According to HSE06-D3(BJ)//r2SCAN+rVV10, the reaction AlCl3(g) + H* → AlCl2* + HCl(g) (exchange with a surface group; the molecule's Cl atom bonds to the surface group's H atom, and the rest of the molecule stays on the surface) at a surface Ga atom on H-precovered GaN(0001) (three-quarters of the surface atoms H-terminated, A = 1.05 nm² per cell) (remark: not checked against measurements) has a binding energy before reaction (negative if bound) of -1.84 eV, an energy of reaction between isolated reactants and isolated products of -0.27 eV, a reaction energy ΔE, separated reactants → adsorbed products (before desorption) of -1.03 eV and a ΔE_des of the gaseous product of 0.76 eV. At the HSE06-D3(BJ)//r2SCAN+rVV10 level, the reaction Si-H* + SiH4 → Si-SiH3* + H2 (ligand exchange on a hydrogen-ended surface) on Si(100)-2×1 fully terminated by H–Si–Si–H dimers (1.18 nm² supercell) (remark: not checked against measurements) shows an initial-state adsorption energy ΔE_ads (negative if energetically favourable) of -0.30 eV, an E(separated products) − E(separated reactants) of -0.27 eV, a ΔE (separated reactants → adsorbed products, before desorption) of -0.32 eV and an energy required to desorb the gaseous product of 0.04 eV. At the RPBE//r2SCAN+rVV10 level, the reaction GeH4(g) → GeH3* + H* (dissociative adsorption; GeH3 goes to the Sn atom and H to the Ge atom) at the two atoms of one dimer (bare Ge and bare Sn) on clean Ge(001)-2×1 (2.56 nm² cell) (remark: not checked against measurements) shows a binding energy before reaction (negative if bound) of 0.22 eV and a reaction energy ΔE, separated reactants → product, at the most favorable site found of -0.73 eV. At the rev-vdW-DF2//r2SCAN+rVV10 level, the etch step (*O)2SiF2 + FNO(g) → (*O)SiF3 + *ONO (FNO breaking the Si-O back bond; once the site has reacted with 1 HF) on amorphous SiO2 with 4.1 OH per nm² (at the Si that starts bonded to F at 1.57, F at 1.58, O at 1.60 and O at 1.61 Å, whose 1.61 Å bond breaks, 1.45 nm² cell) (remark: not checked against measurements; one patch of a glass that a learned potential made; one site of one small amorphous model; the surface is metastable, as it has a lower form) shows a binding energy of the reactant to the surface (negative if bound) of -0.48 eV, an E_rxn (product minus isolated reactants) of -0.41 eV and a ΔE_rxn (separated reactants → product, best site found) of -0.50 eV. According to r2SCAN+rVV10, the reaction AsH2C(CH3)3(g) → AsHC(CH3)3* + H* (dissociative adsorption) at neighbouring atoms of two dimers in one row (bare Ge and bare Ge) on 2×1-reconstructed clean Si(001) (2.36 nm² surface cell) (remark: not checked against measurements) has a binding energy before reaction (negative if bound) of -1.34 eV. According to RPBE//r2SCAN+rVV10, the reaction O-H* + MgCp2 → O-Mg(C5H5)* + CpH (first ligand exchange) on hydroxylated α-Al2O3(0001) surface (15.3 bridging OH nm⁻²) (1.37 nm² surface cell) (remark: not checked against measurements) has a binding energy before reaction (negative if bound) of 0.43 eV, an energy of reaction between isolated reactants and isolated products of 0.09 eV, a reaction energy ΔE, separated reactants → separated products, at the most favorable site found of -0.65 eV, a reaction energy ΔE, separated reactants → adsorbed products (before desorption) of 0.32 eV and a ΔE_des of the gaseous product of -0.24 eV. According to rev-vdW-DF2//r2SCAN+rVV10, the etch step (*C)3SiH + HF(g) → (*C)3SiF + H2(g) (HF replacing H) on 4H-SiC(0001), with one H on each top Si atom (0.98 nm² cell) (remark: not checked against measurements; on the hexagonally stacked one of this polytype's two terraces) has a binding energy of the reactant to the surface (negative if bound) of -0.11 eV, an E(separated products) − E(separated reactants) of -1.28 eV, an energy of the adsorbed products relative to the separated reactants of -1.32 eV and an E_des of the gaseous product of 0.04 eV. According to HSE06-D3(BJ)//r2SCAN+rVV10, the reaction SiH2Cl2(g) → SiH2Cl* + Cl* (dissociative adsorption) at the two atoms of one dimer (bare Si and bare Si) on otherwise H-covered Si(001)-2×1, with one Sn atom just under the site (2.36 nm² cell) (remark: not checked against measurements) has a binding energy before reaction (negative if bound) of -0.55 eV and an energy change on going from the separated reactants to the product of -2.53 eV.